DFT results

* AsCoNi in #216, (110) surface, slab thickness = 7.6 Å: DFT-HSE06 (remark: doubtful: it includes the strain energy of another functional's geometry) surface energy γ 1.44 J m⁻²
* Sn2Ta in #180, (0001) surface, slab thickness = 7.4 Å: DFT-HSE06 (remark: doubtful: it includes the strain energy of another functional's geometry) surface energy γ 1.46 J m⁻²
* CrInO2 in #166, (11-20) surface, slab thickness = 6.0 Å: DFT-PBEsol surface energy γ 1.39 J m⁻²
* CrLa2O6Zn in #148, (11-20) surface, slab thickness = 5.5 Å: DFT-HSE06 (remark: doubtful: it includes the strain energy of another functional's geometry) surface energy γ 0.75 J m⁻²
* La4Sn3Y in #140, (101) surface, slab thickness = 11.1 Å: r²SCAN+SOC surface energy γ 0.89 J m⁻²
* H6PtSr2 in #64, (110) surface, slab thickness = 7.7 Å: optB88-vdW (remark: doubtful: it includes the strain energy of another functional's geometry) surface energy γ 0.81 J m⁻²
* Ge3MoPt2 in #26, (010) surface, slab thickness = 9.3 Å: SOGGA (remark: doubtful: it includes the strain energy of another functional's geometry) surface energy γ 2.41 J m⁻²
* ordered GeS0.4Se0.4Te0.2 in #8, (010) surface, slab thickness = 7.8 Å: HISS+SOC (remark: doubtful: it includes the strain energy of another functional's geometry) surface energy γ 0.06 J m⁻²
* NSnTi2 in #160, (11-20) surface, slab thickness = 9.2 Å: DFT-HSE06 (remark: doubtful: it includes the strain energy of another functional's geometry) surface energy γ 1.45 J m⁻²
* In4LaPd in #63, (110) surface, slab thickness = 13.2 Å: DFT-PBEsol surface energy γ 0.99 J m⁻²
* Rh3Ta in #166, (0001) surface, slab thickness = 17.7 Å: DFT-r2SCAN surface energy γ 2.52 J m⁻²
* wurtzite-derived CdGeN2, (010) surface, slab thickness = 3.4 Å: r²SCAN+SOC (remark: doubtful: it includes the strain energy of another functional's geometry) surface energy γ 1.45 J m⁻²
* Pt5Zn in #123, (110) surface, slab thickness = 9.7 Å: DFT-PBEsol surface energy γ 2.13 J m⁻²
* HfTi3Si4 in Pmc21, (110) surface, 8.3 Å film: PET-OMat-S (machine-learned potential) surface energy γ 2.13 J m⁻²
* ordered Cd0.8Zn0.2Se0.4Te0.6 in #160, (11-20) surface, slab thickness = 4.4 Å: AM05 (remark: doubtful: it includes the strain energy of another functional's geometry) surface energy γ 0.21 J m⁻²
* PtTe in #131, (101) surface, slab thickness = 10.2 Å: DFT-PBEsol surface energy γ 0.61 J m⁻²